Within the study of adsorption in the RPA (on RPBE's orbitals and structures), the YMg2Rh3(11-20) surface (P-3m1) (sites: 2) is found to have a ΔE_RPA(top − best non-top site) for CO of -0.13 eV.